| compound | system | theory | remark | vacuum level offset between the modified and unmodified surfaces (modified minus unmodified), referenced to the bulk-like region of the slab [eV] |
|---|---|---|---|---|
| Br-substituted α-Al2O3(0001) (initially bare, 0.7 O replaced per nm², 2 Br per replaced O) | cell area 1.37 nm² | RPBE//r2SCAN+rVV10 | - | 1.26 |
| initially bare Si(100), with buckled dimers (p(2×2)), after adsorbing 6.8 HBr per nm² | 1.18 nm² cell | HSE06//r2SCAN+rVV10 | a rebuilt layer, which a real surface needn't reach; r2SCAN+rVV10 missed its lab check on level shifts | 0.45 |
| rearranged form of fluorinated rutile TiO2(110), with terminal F and bridging F, after replacing 1.7 O per nm² by 2 F each | cell area 1.15 nm² | HSE06//r2SCAN+rVV10 | a rebuilt layer, which a real surface needn't reach; sensitive to the slab's thickness | -0.03 |
| (010)-oriented β-Ga2O3 with a hydroxylated surface (5.8 bridging and 5.8 terminal OH per nm²), treated with HCl to an adsorbed density of 5.8 nm⁻² | cell area 1.37 nm² | HSE06//r2SCAN+rVV10 | a rebuilt layer, which a real surface needn't reach | 0.30 |
| a rearranged form of amorphous SiO2 with free OH, after adsorbing 4.1 HF per nm² | 1.45 nm² cell | HSE06//r2SCAN+rVV10 | a rebuilt layer, which a real surface needn't reach; one patch of a glass that a learned potential made | 0.16 |
| AlN(10-10), bare before modification, with each of 1.1 N per nm² replaced by 3 Cl | cell area 0.93 nm² | rev-vdW-DF2//r2SCAN+rVV10 | - | 1.31 |
| Si0.5Ge0.5(100)-(2×1), with one H on each dimer atom, after adsorbing 0.8 HF per nm² | 1.23 nm² cell | rev-vdW-DF2//r2SCAN+rVV10 | a rebuilt layer, which a real surface needn't reach; one random arrangement of the alloy; r2SCAN+rVV10 missed its lab check on level shifts | 0.07 |
| single layer of MoS2 in which 8.6 S per nm² have been exchanged for F | cell area 1.40 nm² | HSE06//r2SCAN+rVV10 | a rebuilt layer, which a real surface needn't reach | -0.26 |
| hydroxylated monoclinic HfO2(-111) (2.3 terminal + 2.3 bridging OH nm⁻²) after adsorbing 3.1 HCl nm⁻² | cell area 1.31 nm² | r2SCAN+rVV10 | a rebuilt layer, which a real surface needn't reach | 0.57 |
| initially bare wurtzite ZnO(10-10) after substituting 2 Br for each of 4.5 O per nm² | cell area 1.34 nm² | HSE06//r2SCAN+rVV10 | a rebuilt layer, which a real surface needn't reach | 0.77 |
| F/Ge(100), coverage 15.6 F nm⁻², adsorbed on the clean p(2×2) buckled-dimer reconstruction | cell area 1.28 nm² | r2SCAN+rVV10 | a rebuilt layer, which a real surface needn't reach; this method missed its lab check on level shifts | 2.60 |
| initially bare bixbyite In2O3(111), after adsorbing 1.7 HCl per nm² | 1.78 nm² cell | HSE06//r2SCAN+rVV10 | - | -0.01 |
| initially bare monoclinic ZrO2(-111), after adsorbing 5.3 HF per nm² | 1.33 nm² cell | RPBE//r2SCAN+rVV10 | a rebuilt layer, which a real surface needn't reach | 0.06 |
| surface obtained from hydroxylated MgO(111) (13.1 bridging OH per nm²) by 1.1 OH-to-Cl substitutions per nm² | cell area 0.92 nm² | rev-vdW-DF2//r2SCAN+rVV10 | - | 0.91 |
| HCl/SnO2(110) (rutile, 3.1 molecules nm⁻² adsorbed on the clean surface) | cell area 1.29 nm² | RPBE//r2SCAN+rVV10 | sensitive to the slab's thickness | 0.10 |
| initially clean beta-Si3N4(10-10) after adsorption of 2.3 × 10¹⁴ HCl molecules/cm² | cell area 1.32 nm² | RPBE//r2SCAN+rVV10 | a rebuilt layer, which a real surface needn't reach | -0.35 |